Simulation summary

We ran HISS + one-dimensional multiphonon theory with HSE06 coupling on the Al<sub>Si</sub>–Al<sub>Si</sub> pair in Si (spin-polarized, total moment 1 μB at charge state -1 and 0 μB at charge state -2) (remark: the pair isn't bound at some charges; other routes probably dominate; such values missed their lab check badly, and real capture can be far faster) and found that its electron capture cross-section σ<sub>n</sub> at 300 K via direct multiphonon emission, defect charge q = -1 before capture is 5.1e-21 cm².
When the V<sub>O</sub>–V<sub>Zr</sub> pair in ordered Hf<sub>0.5</sub>Zr<sub>0.5</sub>O<sub>2</sub> (Pc, No. 7) (1Hf+2Zr-coordinated O site (mean 2.11 Å), net spin polarization 1 μB in the -1 charge state and 0 μB in the -2 charge state) is calculated with HSE06 + one-dimensional multiphonon theory (remark: one charge is never the lowest (negative U); the carrier changes its orbital on the way; the host also self-traps holes; from an extrapolated curve; near or past the s-wave limit, so it only shows fast capture; such values missed their lab check badly, and real capture can be far faster), the σ<sub>p</sub>(T = 300 K) for direct multiphonon capture of a hole at a defect of charge -2 is 1.7e-13 cm², the σ<sub>p</sub>(T = 150 K) for direct multiphonon capture of a hole at a defect of charge -2 is 3.8e-13 cm², the σ<sub>p</sub>(T = 450 K) for direct multiphonon capture of a hole at a defect of charge -2 is 9.7e-14 cm², the hole trapping coefficient at 300 K via direct multiphonon emission, trap charge state -2 prior to capture is 1.2e-06 cm³/s and the E<sub>a</sub> of the hole-capture cross-section σ<sub>p</sub>(T) around 300 K (initial charge state q = -2) is -0.03 eV.
When the S<sub>As</sub>–V<sub>As</sub> pair in GaAs (spin-polarized, total moment 1 μB at charge state +1 and 0 μB at charge state 0) is calculated with r²SCAN + one-dimensional multiphonon theory with HSE06 coupling (remark: one charge is never the lowest (negative U); one vibration describes it poorly; such values missed their lab check badly, and real capture can be far faster), the σ<sub>p</sub>(T = 300 K) for direct multiphonon capture of a hole at a defect of charge 0 is 7e-16 cm².
When O<sub>N</sub> in sinoite (Si<sub>2</sub>N<sub>2</sub>O) (M<sub>tot</sub> = 1 μ_B at q = 0, M<sub>tot</sub> = 0 μ_B at q = -1, metastable state at q = -1) is calculated with HISS + one-dimensional multiphonon theory with HSE06 coupling (remark: one charge is never the lowest (negative U); such values missed their lab check badly, and real capture can be far faster), the electron capture cross-section σ<sub>n</sub> at 300 K via direct multiphonon emission, defect charge q = 0 before capture is 7.2e-15 cm².
We ran HISS + one-dimensional multiphonon theory with HSE06 coupling on Sn on Ti's site in anatase TiO2 (I41/amd) (net spin 1 μB at charge +1 and 0 μB at charge 0) (remark: the host also self-traps holes; such values missed their lab check badly, and real capture can be far faster) and found that its σ<sub>p</sub>(T = 300 K) for direct multiphonon capture of a hole at a defect of charge 0 is 9.2e-15 cm².
We ran r²SCAN + one-dimensional multiphonon theory with HSE06 coupling on C on Si's site next to Mg on Si's site in 4H-SiC (P63mc) (on the hexagonal site of Si and the quasi-cubic site of Si, net spin 2 μB at charge 0 and 1 μB at charge -1, in a metastable form at charge -1) (remark: the spin is unsure; near or past the s-wave limit, so it only shows fast capture; such values missed their lab check badly, and real capture can be far faster) and found that its σ<sub>p</sub>(T = 300 K) for direct multiphonon capture of a hole at a defect of charge -1 is 4.6e-14 cm².
When N<sub>O</sub> in monoclinic ZrO<sub>2</sub> (P2<sub>1</sub>/c, No. 14) (3-fold Zr-coordinated O site, mean distance 2.09 Å, total magnetic moment 0 μB for q = +3 and 1 μB for q = +2, metastable configuration for q = +3) is calculated with DD-r²SCAN + one-dimensional multiphonon theory with HSE06 coupling (remark: one charge is never the lowest (negative U); a lower electronic state was found; the host also self-traps holes; the repulsion is overstated; such values missed their lab check badly, and real capture can be far faster), the σ<sub>p</sub>(T = 300 K) for direct multiphonon capture of a hole at a defect of charge +2 is 3.4e-19 cm².
We ran HSE06 + one-dimensional multiphonon theory on the Mn<sub>Ga</sub>–S<sub>N</sub> pair in GaN (spin-polarized, total moment 3 μB at charge state +2 and 4 μB at charge state +1) (remark: the pair isn't bound at some charges; such values missed their lab check badly, and real capture can be far faster) and found that its σ<sub>p</sub>(T = 300 K) for direct multiphonon capture of a hole at a defect of charge +1 is 1.3e-17 cm², its σ<sub>p</sub>(T = 150 K) for direct multiphonon capture of a hole at a defect of charge +1 is 2.7e-18 cm², its σ<sub>p</sub>(T = 450 K) for direct multiphonon capture of a hole at a defect of charge +1 is 2.5e-17 cm², its hole trapping coefficient at 300 K via direct multiphonon emission, trap charge state +1 prior to capture is 1.3e-10 cm³/s and its E<sub>a</sub> of the hole-capture cross-section σ<sub>p</sub>(T) around 300 K (initial charge state q = +1) is 0.05 eV.
We ran HSE06 + one-dimensional multiphonon theory on the F<sub>O</sub>–H<sub>i</sub> pair in alpha-quartz SiO<sub>2</sub> (P3<sub>2</sub>21, No. 154) (spin-polarized, total moment 1 μB at charge state +1 and 0 μB at charge state 0) (remark: one charge is never the lowest (negative U); one vibration describes it poorly; other routes probably dominate; such values missed their lab check badly, and real capture can be far faster) and found that its electron capture cross-section σ<sub>n</sub> at 300 K via direct multiphonon emission, defect charge q = +1 before capture is 2.3e-23 cm², its electron capture cross-section σ<sub>n</sub> at 150 K via direct multiphonon emission, defect charge q = +1 before capture is 1.3e-23 cm², its electron capture cross-section σ<sub>n</sub> at 450 K via direct multiphonon emission, defect charge q = +1 before capture is 7.9e-23 cm², its direct multiphonon electron capture coefficient at 300 K for the defect in charge state +1 is 3.9e-16 cm³/s and its thermal activation energy of σ<sub>n</sub> near 300 K, electron capture at q = +1 is 0.05 eV.
We ran DD-r²SCAN + one-dimensional multiphonon theory with HSE06 coupling on Co<sub>Al</sub> in corundum (Al<sub>2</sub>O<sub>3</sub>) (spin-polarized, total moment 1 μB at charge state +1 and 0 μB at charge state 0) (remark: a lower electronic state was found; such values missed their lab check badly, and real capture can be far faster) and found that its σ<sub>p</sub>(T = 300 K) for direct multiphonon capture of a hole at a defect of charge 0 is 7.7e-17 cm².
We ran DD-r²SCAN + one-dimensional multiphonon theory with HSE06 coupling on C on O's site next to La on Hf's site in monoclinic HfO2 (P21/c) (on the O site with 4 Hf neighbours at a mean 2.20 Å, net spin 1 μB at charge -2 and 0 μB at charge -3, in a metastable form at charge -3) (remark: the pair isn't bound at some charges; such values missed their lab check badly, and real capture can be far faster) and found that its electron capture cross-section σ<sub>n</sub> at 300 K via direct multiphonon emission, defect charge q = -2 before capture is 2.6e-22 cm².
We ran r²SCAN + one-dimensional multiphonon theory with HSE06 coupling on the Si<sub>Ga</sub>–V<sub>In</sub> pair in monoclinic InGaZnO<sub>4</sub> (P2/m, No. 10) (cations ordered, In site, first shell of 6 O with mean distance 2.19 Å, m<sub>tot</sub> = 1 μB at q = -1 and 0 μB at q = -2) (remark: such values missed their lab check badly, and real capture can be far faster) and found that its electron capture cross-section σ<sub>n</sub> at 300 K via direct multiphonon emission, defect charge q = -1 before capture is 3.9e-21 cm².
We ran r²SCAN + one-dimensional multiphonon theory with HSE06 coupling on Sb<sub>Ga</sub> in monoclinic Ga<sub>2</sub>O<sub>3</sub> (6-coordinate Ga site, mean Ga–O bond length 2.00 Å, spin-only moments 1 μB (charge +1) and 0 μB (charge 0)) (remark: one charge is never the lowest (negative U); from an extrapolated curve; near or past the s-wave limit, so it only shows fast capture; such values missed their lab check badly, and real capture can be far faster) and found that its electron capture cross-section σ<sub>n</sub> at 300 K via direct multiphonon emission, defect charge q = +1 before capture is 4.7e-13 cm².
We ran HISS + one-dimensional multiphonon theory with HSE06 coupling on V<sub>W</sub> in tungstenite (WS<sub>2</sub>) (P6<sub>3</sub>/mmc, No. 194) (spin-polarized, total moment 0 μB at charge state 0 and 1 μB at charge state -1) (remark: the carrier changes its orbital on the way; other routes probably dominate; such values missed their lab check badly, and real capture can be far faster) and found that its σ<sub>p</sub>(T = 300 K) for direct multiphonon capture of a hole at a defect of charge -1 is 4.1e-14 cm².
We ran HSE06 + one-dimensional multiphonon theory on Pt<sub>Mg</sub> in MgO (spin-polarized, total moment 1 μB at charge state +1 and 2 μB at charge state 0) (remark: a lower electronic state was found; the carrier changes its orbital on the way; other routes probably dominate; such values missed their lab check badly, and real capture can be far faster) and found that its electron capture cross-section σ<sub>n</sub> at 300 K via direct multiphonon emission, defect charge q = +1 before capture is 4.7e-20 cm², its electron capture cross-section σ<sub>n</sub> at 150 K via direct multiphonon emission, defect charge q = +1 before capture is 5.5e-20 cm², its electron capture cross-section σ<sub>n</sub> at 450 K via direct multiphonon emission, defect charge q = +1 before capture is 6.8e-20 cm², its direct multiphonon electron capture coefficient at 300 K for the defect in charge state +1 is 9.2e-13 cm³/s and its thermal activation energy of σ<sub>n</sub> near 300 K, electron capture at q = +1 is 0.01 eV.
When Os<sub>Zn</sub> in ZnO (spin-polarized, total moment 1 μB at charge state +3 and 0 μB at charge state +2) is calculated with HISS + one-dimensional multiphonon theory with HSE06 coupling (remark: from an extrapolated curve; other routes probably dominate; the repulsion is overstated; such values missed their lab check badly, and real capture can be far faster), the σ<sub>p</sub>(T = 300 K) for direct multiphonon capture of a hole at a defect of charge +2 is 9.3e-23 cm².
When Ca<sub>Sn</sub> in rutile SnO<sub>2</sub> (P4<sub>2</sub>/mnm, No. 136) (spin-polarized, total moment 1 μB at charge state -1 and 0 μB at charge state -2) is calculated with HISS + one-dimensional multiphonon theory with HSE06 coupling (remark: other routes probably dominate; such values missed their lab check badly, and real capture can be far faster), the electron capture cross-section σ<sub>n</sub> at 300 K via direct multiphonon emission, defect charge q = -1 before capture is 2.1e-22 cm².
When Os<sub>Ge</sub> in rutile GeO<sub>2</sub> (P4<sub>2</sub>/mnm, No. 136) (spin-polarized, total moment 3 μB at charge state +1 and 2 μB at charge state 0) is calculated with r²SCAN + one-dimensional multiphonon theory with HSE06 coupling (remark: the spin is unsure; other routes probably dominate; such values missed their lab check badly, and real capture can be far faster), the electron capture cross-section σ<sub>n</sub> at 300 K via direct multiphonon emission, defect charge q = +1 before capture is 8e-18 cm² and the σ<sub>p</sub>(T = 300 K) for direct multiphonon capture of a hole at a defect of charge 0 is 7.7e-21 cm².
When Sb<sub>Y</sub> in cubic Y<sub>2</sub>O<sub>3</sub> (Ia-3, No. 206) (6-coordinate Y site, mean Y–O bond length 2.28 Å, spin-only moments 0 μB (charge -2) and 1 μB (charge -3)) is calculated with DD-r²SCAN + one-dimensional multiphonon theory with HSE06 coupling (remark: a lower electronic state was found; it has rearranged away from the named sites; one charge is never the lowest (negative U); one vibration describes it poorly; such values missed their lab check badly, and real capture can be far faster), the electron capture cross-section σ<sub>n</sub> at 300 K via direct multiphonon emission, defect charge q = -2 before capture is 2.4e-22 cm².
We ran DD-r²SCAN + one-dimensional multiphonon theory with HSE06 coupling on the S<sub>Ge</sub>–V<sub>Ge</sub> pair in Ge (spin-polarized, total moment 1 μB at charge state -1 and 0 μB at charge state -2) (remark: less sure for a partly filled level; depends on the cell's size; from an extrapolated curve; other routes probably dominate; such values missed their lab check badly, and real capture can be far faster) and found that its electron capture cross-section σ<sub>n</sub> at 300 K via direct multiphonon emission, defect charge q = -1 before capture is 5.9e-18 cm².
We ran r²SCAN + one-dimensional multiphonon theory with HSE06 coupling on Zr<sub>Sc</sub> in bixbyite Sc<sub>2</sub>O<sub>3</sub> (6-coordinate Sc site, mean Sc–O bond length 2.12 Å, spin-only moments 0 μB (charge +1) and 1 μB (charge 0)) (remark: one charge is never the lowest (negative U); from an extrapolated curve; other routes probably dominate; such values missed their lab check badly, and real capture can be far faster) and found that its electron capture cross-section σ<sub>n</sub> at 300 K via direct multiphonon emission, defect charge q = +1 before capture is 3e-18 cm².
We ran HISS + one-dimensional multiphonon theory with HSE06 coupling on Ag<sub>Al</sub> in AlN (spin-polarized, total moment 3 μB at charge state +1 and 2 μB at charge state 0) (remark: such values missed their lab check badly, and real capture can be far faster) and found that its σ<sub>p</sub>(T = 300 K) for direct multiphonon capture of a hole at a defect of charge 0 is 5.9e-19 cm².
When Tc<sub>Ti</sub> in antiferrodistortive SrTiO<sub>3</sub> (spin-polarized, total moment 1 μB at charge state +2 and 2 μB at charge state +1) is calculated with DD-r²SCAN + one-dimensional multiphonon theory with HSE06 coupling (remark: depends on the cell's size; may include a distortion of the host itself; from an extrapolated curve; depends on where the coupling is taken; such values missed their lab check badly, and real capture can be far faster), the σ<sub>p</sub>(T = 300 K) for direct multiphonon capture of a hole at a defect of charge +1 is 9.2e-18 cm².
When Cu<sub>La</sub> in A-type La<sub>2</sub>O<sub>3</sub> (spin-polarized, total moment 1 μB at charge state +1 and 0 μB at charge state 0) is calculated with r²SCAN + one-dimensional multiphonon theory with HSE06 coupling (remark: it has rearranged away from the named sites; the same atoms are lower as another defect; the host also self-traps holes; from an extrapolated curve; such values missed their lab check badly, and real capture can be far faster), the σ<sub>p</sub>(T = 300 K) for direct multiphonon capture of a hole at a defect of charge 0 is 8e-17 cm².